- amorphous multicomponent oxide with In, Ga and Zn cations in a mole ratio of 1:3:6, O atom (of those within 4 Å) whose 1s level changes most at an O vacancy holding one H (charge +1): LAK ΔSCF on r²SCAN geometries (remark: not checked against measurements; a learned potential made the glass; without the cell's charged background, about 0.2 eV higher per unit of positive charge; some sites include a lasting rearrangement of the glass) mean shift in O 1s core-electron binding energy (ΔCEBE) across the 3 sites whose first coordination shell is 1 In, 1 Ga and 2 Zn, measured from the O average in the defect-free film 0.43 eV
- RhAl [Pm-3m], Ir migration by the vacancy mechanism, on Rh's site, paired with a vacancy of Rh: optB86b-vdW on r²SCAN geometries (remark: the same calculation in r2SCAN missed its lab check) activation energy of diffusion at a fixed vacancy concentration 3.95 eV
- amorphous In-Ga-Zn oxide (In:Ga:Zn = 3:2:1), O atom (bonded to 4 In at 2.07 to 2.32 Å), defect-free, quenched sample 3: HSE06 on r²SCAN geometries (remark: such values missed their lab check; a learned potential made the glass) C_Q (e²qQ/h) of ¹⁷O 2.74 MHz
- t-Hf0.5Zr0.5O2 (101) slab in vacuum (P42/nmc, 6 cation layers), Miller indices for a 3.6 × 3.6 × 5.2 Å cell, alternating Hf and Zr planes, unpassivated, 1 Ba_Hf + 1 V_O per 45 Å² cell, dopants in the surface cation layer: PBEsol on r²SCAN+rVV10 geometries (remark: the same calculation in r2SCAN+rVV10 missed its lab check; the doped film is only metastable; includes the doped film's leaving its phase with the dopants in the middle) barium segregation energy from the film interior, negative if favorable -1.998 eV per Ba